InS in P63/mmc was studied in r²SCAN+rVV10+SOC, where its compression modulus equals 32 GPa.
B2 AuMg was studied in r2SCAN, where its compression modulus equals 92 GPa.
ordered LuGa0.5Al0.5O3 in R3 was studied in SevenNet-l3i5 (machine-learned potential), where its compression modulus equals 177 GPa.
Cd2MgTe3 in I-4m2 was studied in PET-OMat-S (machine-learned potential), where its compression modulus equals 35 GPa.
Within PET-MAD-S 1.6 (machine-learned potential), yttrium gallium phosphide (Y3GaP4) in Pm-3m (on the lattice of Y3InP4) is found to have a compression modulus of 75 GPa.
intermetallic PtCd2 in Fm-3m was studied in MACE-MPA-0 (machine-learned potential), where its compression modulus equals 77 GPa.
intermetallic PtSn in Pm-3m (on the lattice of CoSn) was studied in LDA, where its compression modulus equals 441 GPa.
Within MACE-MPA-0 (machine-learned potential), scandium lutetium aluminum oxide (ScLuAl2O6) in P-3m1 is found to have a compression modulus of 183 GPa.